Simulation summary

HISS run on diamond cubic elemental silicon (space group Fd-3m), Pt on a lattice site (Pt_Si), total magnetic moment 0 μB for q = 0 and 1 μB for q = -1 (remark: the spin is unsure) finished: generalised configuration coordinate offset ΔQ between the 0 and -1 charge states = 2.18 amu^½ Å, largest single-atom relaxation between charge states 0 and -1 = 0.13 Å
hybrid DFT (HSE06) run on baddeleyite-type hafnium(IV) oxide, O-site N (N_O), O sublattice position coordinated by 3 Hf atoms, mean separation 2.08 Å, total spin magnetization 1 μB (charge state +2), 0 μB (charge state +1), metastable state of the +2 defect (remark: one charge is never the lowest (negative U)) finished: generalised configuration coordinate offset ΔQ between the +2 and +1 charge states = 2.68 amu^½ Å, largest single-atom relaxation between charge states +2 and +1 = 0.16 Å
HISS run on β-trisilicon tetranitride, N-site Sb (Sb_N), N sublattice position coordinated by 3 Si atoms, mean separation 1.74 Å, total spin magnetization 1 μB (charge state -1), 0 μB (charge state -2), metastable state of the -2 defect (remark: it has rearranged away from the named sites; one charge is never the lowest (negative U)) finished: generalised configuration coordinate offset ΔQ between the -1 and -2 charge states = 2.01 amu^½ Å, largest single-atom relaxation between charge states -1 and -2 = 0.19 Å
HISS run on alpha-quartz silicon(IV) oxide (space group P3221), Si-site Pt (Pt_Si), total magnetic moment 2 μB for q = 0 and 1 μB for q = -1 finished: generalised configuration coordinate offset ΔQ between the 0 and -1 charge states = 3.99 amu^½ Å, largest single-atom relaxation between charge states 0 and -1 = 0.53 Å
HISS run on 4H-carborundum, Rh interstitial (Rh_i), total magnetic moment 1 μB for q = 0 and 0 μB for q = -1 finished: generalised configuration coordinate offset ΔQ between the 0 and -1 charge states = 3.91 amu^½ Å, largest single-atom relaxation between charge states 0 and -1 = 0.37 Å
HISS run on wurtzite gallium mononitride, N-site Ge (Ge_N), μ_tot(q = +5) = 0 μB, μ_tot(q = +4) = 1 μB, q = +4 in a metastable atomic configuration (remark: it has rearranged away from the named sites; the same atoms are lower as another defect; one charge is never the lowest (negative U); an unsure charge correction) finished: generalised configuration coordinate offset ΔQ between the +5 and +4 charge states = 5.60 amu^½ Å, largest single-atom relaxation between charge states +5 and +4 = 0.46 Å
HISS run on α-aluminum(III) oxide, O-site P (P_O), μ_tot(q = +3) = 0 μB, μ_tot(q = +2) = 1 μB, q = +3 in a metastable atomic configuration (remark: it has rearranged away from the named sites; one charge is never the lowest (negative U)) finished: generalised configuration coordinate offset ΔQ between the +3 and +2 charge states = 3.60 amu^½ Å, largest single-atom relaxation between charge states +3 and +2 = 0.48 Å
DFT (r2SCAN) run on indium gallium zinc oxide (InGaZnO4) (space group P2/m), vacancy-Ga pair (V_O–Ga_Zn), cation-ordered model, O sublattice site surrounded by 3 In + 1 Zn at 2.12 Å on average, spin moment 1 μB at charge +2 and 0 μB at charge +1, higher-energy local minimum at charge +1 (remark: one charge is never the lowest (negative U); the pair isn't bound at some charges) finished: generalised configuration coordinate offset ΔQ between the +2 and +1 charge states = 7.75 amu^½ Å, largest single-atom relaxation between charge states +2 and +1 = 0.84 Å